Simulation summary

compound	system	method	remark	apparent activation barrier, referenced to the gas-phase reactant [eV]
reaction Ru(dmbd)(CO)3* → Ru(dmbd)(CO)2* + CO* on Ru(10-15) precovered with 1.2 dmbd per nm²	1.69 nm² cell, dmbd: 2,3-dimethylbutadiene	RPBE//rev-vdW-DF2	only an estimate, as no saddle converged; the top lies below the separated reactants or products	-1.17